Task: estimate the MACE-MPA-0 (machine-learned potential) result for AlInO₃ in R3c (remark: without LO-TO splitting).
Answer: highest zone-center phonon 650 cm⁻¹

Task: estimate the GGA-PBEsol result for delta′-niobium(III) nitride (+3% equibiaxial strain in (0001), other strain components zero) (remark: without LO-TO splitting).
Answer: highest zone-center phonon 612 cm⁻¹

Q: What does PET-OMat-S (machine-learned potential) give for Pb2MgS2Se in P-3m1 (remark: without LO-TO splitting)?
A: The highest zone-center phonon is 237 cm⁻¹.

Experimentally, unstrained NbC (Fm-3m) has a zone-centre TO phonon of 17 THz (zone-centre optical mode, TO and LO not distinguished).
Task: estimate the MEAM (force field) result for rock-salt NbC in Fm-3m (-0.8% biaxial strain in the (001) plane) (remark: without LO-TO splitting).
Answer: highest zone-center phonon 541 cm⁻¹